DFT results

With SevenNet-0 (machine-learned potential), we obtain for simple cubic arsenic an incompressibility of 78 GPa. Experiment gives As (R-3m) a bulk modulus of 63.1 GPa (298 K). With PET-MAD-S 1.6 (machine-learned potential), we obtain for NbMo2 [Fmmm] an incompressibility of 160 GPa. With SevenNet-0 (machine-learned potential), we obtain for KLaTi2O6 [Pmm2] an incompressibility of 112 GPa. Calculations on cubic perovskite lead(II) titanate (started as Pmmm) with MACE-MPA-0 (machine-learned potential) yield an incompressibility of 176 GPa. As measured, PbTiO3 (P4mm) has a bulk modulus of 81.56 GPa.